Task: estimate the HSE06@PBE result for InGa5Te6 in Cm.
Answer: calculated band gap 1.5 eV

Task: estimate the DFT (r2SCAN) result for a (101)-oriented Ge2Th3 surface in #127 (5.5 Å thick film).
Answer: density of states within about 0.2 eV of the Fermi level 1.118 states/eV per atom

Q: What does r²SCAN+SOC give for a (100)-oriented SbTeTh surface in #129 (4.4 Å thick film) (remark: doubtful)?
A: The density of states within about 0.2 eV of the Fermi level is 0.584 states/eV per atom.

Q: What does DFT (PBE) give for B4BaCu4O12Sr in #97 (remark: not the ground state)?
A: The density is 3.962 g/cm³, the mean distance to the nearest neighbour is 1.608 Å, the lattice constant a is 9.151 Å, the lattice constant c is 7.151 Å, the mean distance from Sr to its 8 nearest neighbours is 2.695 Å and the mean distance from Ba to its 8 nearest neighbours is 2.791 Å.

Task: estimate the DFT (PBEsol) result for a neutral vacancy on the oxygen sublattice (V_{O}) (next to 1 Ag and 3 Fe) in AgFe4InO8 in #119 (periodic cell with 28 atoms).
Answer: mean outward shift of the defect site's first shell of neighbours -0.212 Å and largest shift of a host atom 0.680 Å

Q: What does HSE06@PBE give for Ba2GeSe2TeS in Pm?
A: The calculated band gap is 2.0 eV.

Task: estimate the MACE-MPA-0 (machine-learned potential) result for a (11-20)-oriented wurtzite magnesium telluride surface (11.4 Å thick film).
Answer: surface energy 0.3 J/m2

Q: What does r²SCAN+D3(BJ) give for a (11-20)-oriented AlAs3Ga2 surface in #156 (6.0 Å thick film)?
A: The electron affinity is 4.9 eV.

Q: What does DFT (LDA) give for KLiMnO2 in #12?
A: The lattice constant a is 10.69 Å, the lattice constant b is 3.346 Å and the lattice constant c is 8.149 Å.

Task: estimate the DFT (PBE) result for a (111) slab of iron (Fe) in #225 (3.9 Å thick film) (remark: doubtful).
Answer: density of states within about 0.2 eV of the Fermi level 1.947 states/eV per atom

Q: What does DFT (PBEsol) give for a (010) slab of hafnia (HfO2) in #18 (5.1 Å thick film)?
A: The mean distance to the nearest neighbour is 1.959 Å, the distance between the film's outermost nuclei is 4.382 Å and the shortest distance between two atoms is 1.946 Å.

Q: What does DFT (PBEsol) give for a (100)-oriented Ag3Sn surface in #59 (7.2 Å thick film)?
A: The surface energy is 0.8 J/m2.

Q: What does DFT (PBE) give for CdPb3S6Sn2 in #6 (remark: doubtful: the gap is so narrow that the bands may be inverted)?
A: The mean electron mass is 0.16 m_e.

Task: estimate the MACE-MPA-0 (machine-learned potential) result for CuIn5Ni6 in #25.
Answer: shear modulus (Hill average) 44.13 GPa, Young's modulus (Hill average) 114.4 GPa and Poisson's ratio (Hill average) 0.296

Q: What does revPBE give for a (110)-oriented Ba2BiIn surface in #38 (3.6 Å thick film)?
A: The work function is 2.3 eV.

Q: What does DFT (r2SCAN) give for cesium silver indium chloride double perovskite (remark: doubtful: it includes the strain energy of another functional's geometry)?
A: The energy of formation is -1.7 eV/atom.

Q: What does DFT (r2SCAN) give for substitutional copper on the zinc site (Cu_{Zn}) in Mg2O3Zn in #164 (sublattice concentration 1/6)?
A: The net spin moment of the cell is 1 μB and the largest spin moment on one atom is 0.676 μB.

Q: What does hybrid DFT (HSE06) give for ordered In0.75Ga0.25N in #156?
A: The calculated widest gap near the Fermi level is 0.839 eV and the calculated gap between filled and empty levels is 0.839 eV.

Task: estimate the PBE+D3 result for a neutral vacancy on the indium sublattice (V_{In}) (site 1 of 4) in ordered InSe0.75S0.25 in #156 (periodic cell with 32 atoms).
Answer: calculated widest gap near the Fermi level 0.207 eV and calculated gap between filled and empty levels 0.000 eV

Task: estimate the PET-OMAD-S+D3(BJ) (machine-learned potential) result for a 2D sheet of ordered In0.5Ga0.5Se in #160 (1 monolayer).
Answer: energy of formation -0.4 eV/atom

Q: What does DFT (LDA) give for a (001)-oriented beta-molybdenum monoboride surface (7.7 Å thick film)?
A: The density of states within about 0.2 eV of the Fermi level is 0.674 states/eV per atom.

Q: What does HSE06@PBE give for a (010)-oriented AlGaN4Y2 surface in #8 (3.5 Å thick film)?
A: The calculated band gap is 2.7 eV.

Q: What does DFT (PBE) give for a (11-20)-oriented Al2CNTi4 surface in #164 (7.6 Å thick film)?
A: The work function is 3.3 eV.

Q: What does PW91 give for Al3GePd2Pt2 in #1 (remark: doubtful: it includes the strain energy of another functional's geometry)?
A: The energy of formation is -0.8 eV/atom.